Calculations on ZnGa2O4 (110) on top of GaAs (110) with r2SCAN+rVV10 with HSE06 band edges yield a valence offset (film less substrate) of -3.28 eV and a conduction offset (film less substrate) of -0.165 eV.

Calculations on Cr(110) on ScPO4(100) (zircon structure) with r2SCAN+rVV10 with HSE06 band edges yield an electron barrier of 2.05 eV.

With HSE06 with spin–orbit coupling, we obtain for Si0.09375Ge0.90625/ZnSe on Ge(110) (remark: this method failed a lab check: barrier for electrons) an electron barrier from the first layer into the second of 0.0380 eV.

With HSE06 with spin–orbit coupling, we obtain for a CdTe/MgTe heterostructure, pseudomorphic on CdTe(110) an electron barrier from the first layer into the second of 0.954 eV, a hole barrier from the first layer into the second of 0.671 eV, a calculated first layer's gap of 1.27 eV and a calculated second layer's gap of 2.89 eV.